Computed values

a substrate-free ultrathin film of anatase-type TiO2 (parent space group I41/amd, (001) orientation, 3 cation layers) (bare surfaces) was studied in r²SCAN+rVV10 (remark: the same calculation in HSE06 missed its lab check; the k-mesh can miss a band edge), where its ionization energy from the bulk VBM averaged over both surfaces equals 7.28 eV.

Within r²SCAN+rVV10, CF3I adsorbed on bare Cu(111) (coverage 1.14 per nm², intact) is found to have an adsorption-induced deformation energy of the surface of 0.03 eV, a deformation energy of the adsorbate of 0.14 eV, an interaction energy (E_int) of the distorted fragments, adsorbate and surface of -0.88 eV, a nonlocal vdW term of the adsorption energy of -0.36 eV, a ZPE change on adsorption of -0.01 eV and an ω_max of the adsorbate (harmonic) of 1173 cm-1.

Within rev-vdW-DF2, the band of the antisymmetric C-H stretch of CH3 bonded to Si (2 modes per cell) at the reacting site after the step SiH3CH3(g) → SiH2CH3* + H* (at neighbouring atoms of two dimers in one row (bare Ge and bare Ge)) on clean, 2×1-reconstructed (001) face of silicon (2.4 nm² surface cell) (remark: the product may have lower forms) is found to have an intensity-weighted centroid of the harmonic frequencies of 3005 cm-1.

Within DFT (r2SCAN), a Si dangling bond (backed by three O) near the interface of SiO2 on Si(001) under 1.5% biaxial compression (depth 3.3 Å from interface 2 into amorphous SiO2, E_F at VBM(Si), relative to gas-phase H2 molecules) (remark: one site in one model; not checked against measurements) is found to have a ΔE_f (q = +1) from the H-terminated site of 2.25 eV, a ΔE_f (q = 0) from the H-terminated site of 1.87 eV and a ΔE_f (q = -1) from the H-terminated site of 3.31 eV.

a two-atom system of uncharged B and La in free space (lowest-energy state found, separate α and β spatial orbitals) was studied in scalar-relativistic r²SCAN, where its mean-square total spin ⟨S²⟩ at a distance of 0.15 Å equals 2.00, its mean-square total spin ⟨S²⟩ at a distance of 0.2 Å equals 0.68, its mean-square total spin ⟨S²⟩ at a distance of 0.25 Å equals 0.00, its mean-square total spin ⟨S²⟩ at a distance of 0.3 Å equals 0.00, its mean-square total spin ⟨S²⟩ at a distance of 0.35 Å equals 0.00 and its mean-square total spin ⟨S²⟩ at a distance of 0.4 Å equals 0.00.

Within B2GP-PLYP-D3(BJ)//ωB97X-D3(BJ), gaseous WCl2Br2 (name: dibromodichlorotungsten) (remark: not checked against measurements) is found to have an IE_v of 7.92 eV, an AIE of 7.77 eV, a vertical electron affinity of 1.56 eV, an electron affinity (adiabatic) of 2.14 eV and a negative-ion vertical detachment energy of 2.70 eV.

Within transition-state theory on r²SCAN+rVV10, tricarbonyl(1,3-cyclohexadiene)ruthenium adsorbed on a full inhibitor layer of acetylacetone (enol) (bound by Hacac → C5H7O2* + ½ H2; 2.5 per nm²) on pristine Ru(0001) (cell footprint 1.57 nm², gas pressure set to 10 Pa) (remark: not checked against measurements; with estimated vibrations) is found to have a log10 of the fractional coverage of physisorbed or chemisorbed intact molecules in equilibrium with the gas at 250 °C, not counting reactions of -7.4.

A Ga atom (bonded to 4 O at 1.80 to 1.89 Å) (the higher in coupling of 2 such) in amorphous Ga-Zn oxide (Ga:Zn = 2:1) (defect-free, quenched sample 2) was studied in HSE06 on r²SCAN geometries (remark: such values missed their lab check; a learned potential made the glass; the sign means little, as η is near 1), where its ⁷¹Ga quadrupole coupling constant (C_Q) equals -11.6 MHz.

An In atom (bonded to 5 O at 2.05 to 2.19 Å) in amorphous 4:2:3 indium-gallium-zinc oxide (quenched structure 5, no defects) was studied in DFT (r2SCAN) (remark: such values missed their lab check, which had only other elements; a learned potential made the glass), where its quadrupole coupling constant C_Q of ¹¹⁵In equals 186 MHz and its EFG tensor asymmetry equals 0.81.

Within a collision-limit estimate on ωB97M(2)//PBE0-D3(BJ), the gas-phase reaction GaCl(OH)2 → Ga(OH)2 + Cl (remark: not checked against measurements) is found to have a log10 of an upper bound on the high-pressure rate constant in s⁻¹ at 200 °C of -29.1, a log10 of an upper bound on the high-pressure rate constant in s⁻¹ at 300 °C of -21.1 and a log10 of an upper bound on the high-pressure rate constant in s⁻¹ at 400 °C of -15.5.

Within DFT (r2SCAN), an O atom (bonded to 4 In; 3.34 Å from the defect) at an O vacancy (charge +2; the missing O was bonded to 3 In and 1 Zn; nearest metals Zn at 2.1 Å, In at 2.4 Å, In at 2.7 Å, In at 2.8 Å and Ga at 3.2 Å) in amorphous 4:1:1 indium-gallium-zinc oxide (remark: not checked against measurements; a learned potential made the glass; includes a lasting rearrangement of the glass; without the cell's charged background, about 0.2 eV higher per unit of positive charge; with the core hole its sign may differ) is found to have a ΔE_B(O 1s, initial state) with respect to the pristine-film O average of 0.21 eV and an initial-state contribution to the O 1s binding energy shift, referenced to the same atom with no defect present of 0.08 eV.

An ordered monolayer of the thiol C4H10S (R-SH → RS* + ½ H2, R = butyl) on clean nickel (111) surface (packing density 3.85 molecules/nm², 1 per supercell) was studied in optB88-vdW on rev-vdW-DF2 geometries (remark: this kind of calculation missed its lab check; such changes were mostly too negative; noisy by about 0.05 eV), where its work-function modification Δϕ due to the coating equals -1.88 eV.

Within rev-vdW-DF2//r²SCAN+rVV10, the reaction SiH3CH3(g) → SiH2CH3* + H* (dissociative adsorption) at the two atoms of one dimer (bare Ge and bare Ge) on adsorbate-free Si(001)-(2×1) surface whose three outermost layers are germanium (2.36 nm² supercell) (remark: not checked against measurements) is found to have an adsorption energy before reaction (negative if bound) of -0.38 eV and a reaction energy with the separated reactants as the zero of energy, to the product of -1.22 eV.

the gas-phase reaction AlMe2(NHEt) → AlHMe2 + HN=CHMe was studied in transition-state theory on ωB97M-V//PBE0-D3(BJ) (remark: not checked against measurements; the saddle lies below the separated products), where its log10(k∞/s⁻¹) at 200 °C equals -3.9, its log10(k∞/s⁻¹) at 300 °C equals -0.9 and its log10(k∞/s⁻¹) at 400 °C equals 1.2.

a Ge vacancy close to the interface of a Si0.75Ge0.25 epilayer pseudomorphically strained to Si(001) (4.9 Å deep in Si0.75Ge0.25 from interface 1, site coordinated by 1 Ge and 3 Si) was studied in TASK (remark: one site in one model; shallow levels aren't counted), where its q(E_F = E_VBM), Si0.75Ge0.25 equals 0.00 e and its charge state with the lowest formation energy for E_F at the CBM of Si0.75Ge0.25 equals -2 e.

Within DFT (r2SCAN), a Zn atom (bonded to 4 O; 2.94 Å from the defect) at an O vacancy holding one H (charge +1; as H on metal; the missing O was bonded to 1 In, 1 Ga and 1 Zn; nearest metals Ga at 2.0 Å, Zn at 2.0 Å, In at 2.5 Å, Zn at 3.2 Å and In at 3.4 Å) in amorphous form of InGaZnO4 (remark: not checked against measurements; a learned potential made the glass; without the cell's charged background, about 0.2 eV higher per unit of positive charge; with the core hole its sign may differ) is found to have a ΔE_B(Zn 1s, initial state) with respect to the pristine-film Zn average of 0.00 eV and an initial-state contribution to the Zn 1s binding energy shift, referenced to the same atom with no defect present of 0.04 eV.

Within transition-state theory with Eckart tunneling on r²SCAN-D4//ωB97X-D3(BJ), the gas-phase reaction MoCp2 + Si(NH2)4 → MoH(NHSi(NH2)3)Cp2 (second reactant: a molecular model of an amino group; surface modeled: silicon nitride) (remark: not checked against measurements; needs a change of spin, so may be far slower) is found to have a log10 of the high-pressure-limit rate constant (cm³ molecule⁻¹ s⁻¹) for the singlet pathway at 100 °C of -21.8, a log10 of the high-pressure-limit rate constant (cm³ molecule⁻¹ s⁻¹) for the singlet pathway at 200 °C of -20.6, a log10 of the high-pressure-limit rate constant (cm³ molecule⁻¹ s⁻¹) for the singlet pathway at 300 °C of -19.8 and a log10 of the high-pressure-limit rate constant (cm³ molecule⁻¹ s⁻¹) for the singlet pathway at 400 °C of -19.1.

A Zn atom (bonded to 4 O and 1 H; to 4 O without the defect; 2.19 Å from the defect) at interstitial H (charge -1; as H on metal; nearest metals In at 1.8 Å, Zn at 2.2 Å, Zn at 2.9 Å, Zn at 2.9 Å and Ga at 3.1 Å) in amorphous 1:3:2 indium-gallium-zinc oxide was studied in LAK on r²SCAN geometries (remark: such values missed their lab check; a learned potential made the glass; usually not the lowest form at this charge; includes a lasting rearrangement of the glass), where its nuclear quadrupole coupling constant C_Q of ⁶⁷Zn equals 40.5 MHz.

Within RPBE//rev-vdW-DF2, IrF6 adsorbed on Zn-precovered Ir(111) with 15.5 Zn atoms per nm² (supercell area of 1.03 nm²) (remark: the same calculation in rev-vdW-DF2 missed its lab check on clean surfaces) is found to have an adsorbate binding energy (negative = attractive) of -2.13 eV.

aqueous H2O2 oxidation of the Si–H bond in the SiGe model cluster Si(GeH3)(OH)2–H (explicit solvation by 3 extra waters, 1 molar etchant, oxidation in more than one elementary step) was studied in PBE0-D3(BJ)/SMD//B3LYP-D4 (remark: this method missed its lab check; in ωB97M-V/SMD it lies below a neighboring minimum, so is no barrier from that side), where its Gibbs free energy of the first transition state (Si-O bond formation and H transfer) relative to the separated reactants at 25 °C equals 64.2 kJ mol⁻¹.

hexagonal SiC (4H, P6₃mc) with 3.0×10²¹ In atoms/cm³ occupying 6.25% of the C positions (ordered neutral h-site dopants, 4 Si neighbors, undoped-host lattice (r2SCAN), site sym. 3m, w/o SOC) was studied in LAK on r²SCAN geometries (remark: not checked against measurements; another form is close in energy, and other methods may prefer it), where its mean energy of the minority-spin In p level in the conduction band (above the valence band edge) equals 3.33 eV, its bottom of the minority-spin In p level in the conduction band (above the valence band edge) equals 3.07 eV, its top of the minority-spin In p level in the conduction band (above the valence band edge) equals 3.72 eV, its filling of the minority-spin In p level in the conduction band equals 0.0 % and its share on In of the minority-spin In p level in the conduction band equals 34 %.

The reaction Hf(NMe2)4 → Hf(NMe2)3* + NMe2* (Hf(NMe2)4 = tetrakis(dimethylamido)hafnium) at a full inhibitor layer of ethanethiol (bound by EtSH → C2H5S* + ½ H2; 6.1 per nm²), less one molecule per cell, on pristine W(110) (cell footprint 1.48 nm², gas pressure set to 10 Pa) was studied in transition-state theory on optB88-vdW//r²SCAN+rVV10 (remark: not checked against measurements; an unconfirmed saddle; with estimated vibrations), where its log10 of the rate constant from the adsorbed state in s⁻¹ at 250 °C equals -11.5.

C at the Cu(111)/Ti(0001) coincidence interface (solute coverage 1 atom per 0.66 nm², 4:3 coincidence cell, 30° rotation, Ti strained -0.6% and -0.6%) was studied in DFT (r2SCAN) (remark: not checked against measurements; an idealized interface, with no sites tried inside the Ti; a lower, rearranged form isn't counted; the conductor would break within itself first), where its interstitial-solute segregation energy to the Cu fracture surface from bulk copper (negative for favorable segregation) equals -0.28 eV.

a single Si vacancy at the mixed Si/Zr-terminated ZrSi(001) surface (CrB type) (without surface reconstruction) was studied in DFT (r2SCAN) (remark: not checked against measurements; may depend on the cell's size; uses lower magnetic states in which it wasn't relaxed; this ideal face wouldn't be stable in equilibrium), where its Vineyard pre-exponential factor of the jump rate along [100] equals 37 THz and its absolute value of the imaginary vibrational frequency at the transition state, along [100] equals 2.5 THz.

Within r²SCAN-D4//ωB97X-D3(BJ), the gas-phase dissociative ionization e⁻ + GeHMeCl2 → GeHMeCl⁺ + Cl + 2 e⁻ (remark: not checked against measurements) is found to have a thermodynamic threshold energy at 0 K of 11.63 eV.

Within r²SCAN+rVV10, a surface Al atom (bonded to 6 Ni and 4 Al, and to F of the adsorbate; 0.1 Å above the adsorbate-free surface's top heavy atom; one of 2 alike) beside reacted XeF2 (split into Xe (with no bond to the surface) and 2 × F (on Al)) on clean NiAl(110) (surface concentration Γ = 1.08 nm⁻²) (remark: other products may be lower) is found to have a shortest Al-Ni bond distance of 2.48 Å, a longest Al–Ni bond length of 2.67 Å, a shortest Al–Al bond length of 2.81 Å, an Al-Al bond length (max) of 3.02 Å and an Al–F(ads) bond length of 1.93 Å.

Within ωB97M-V//ωB97X-D3(BJ), gaseous TaF5(thf) (name: pentafluoro(tetrahydrofuran)tantalum) is found to have a contribution of tantalum 5d atomic orbitals to the molecular orbital holding the excess electron in the relaxed anion of 73 %, a contribution of fluorine 2p atomic orbitals to the molecular orbital holding the excess electron in the relaxed anion of 18 %, a portion of the geometry-optimised anion's extra-electron orbital falling outside the shells occupied in the free atoms of 10 % and a root-mean-square orbital radius r_rms of the excess electron (relaxed anion) of 1.4 Å.

one H atom captured in an O vacancy in a-InGaZnO_x (In:Ga:Zn = 1:4:1) (defect charge 0, In–H bond of 1.83 Å, H to nearest O 2.69 Å) was studied in DFT (r2SCAN) (remark: a learned potential made the glass), where its q_Bader(H) equals -0.46 e.

Within r²SCAN+rVV10, a freestanding (001)-oriented HfO2 thin film 6 cation layers thick, cut from the ferroelectric orthorhombic Pca2_1 phase (c as polar axis, positive polar surface decorated with F⁻ and negative one with H⁺, areal density 1 per 26 Å² each) (remark: not checked against measurements; rough, as the bare film leaves this phase) is found to have a reaction energy relative to the bare film per pair of charges added to the surfaces, with uptake of HF (negative if favorable) of -1.314 eV.

A C atom (in a molecule with no bond to the surface; bonded to 2 H, O and C) of intact adsorbed BuOH on am-SiO2 with a surface OH concentration of 4.1 per nm² (surface concentration Γ = 0.69 nm⁻²) was studied in r²SCAN ΔSCF on r²SCAN+rVV10 geometries (remark: its lab check passed, but had no case like this; one small patch, and a learned potential made the glass; the surface is metastable, as it has a lower form), where its C 1s XPS binding energy referred to the vacuum level of the surface before adsorption and calibrated to a single measured peak equals 291.94 eV.

Within ωB97M-V/SMD//B3LYP-D4 with no outer waters, aqueous-phase [Cr(C3H4N2)(OH)(H2O)4]2+ (octahedral, quartet, ligand bound by 1 ring N, protonated at ring N; ligand, in any protonation state: imidazole) is found to have an IAO partial charge of Cr of 1.53 e, an intrinsic atomic orbital charge on the imidazole ligand of 0.29 e, a mean IAO partial charge on the H₂O ligands of 0.18 e, a net charge of the coordinated OH group in the intrinsic atomic orbital basis of -0.55 e, a q_IAO(most positive H) of 0.447 e and an integrated spin density on Cr of 2.92.

A missing Si atom in lanthanum disilicide (LaSi2) (I41/amd) was studied in r²SCAN + dilute-defect thermodynamics (remark: not checked against measurements), where its effective defect formation energy in the stoichiometric compound at low temperature equals 0.78 eV.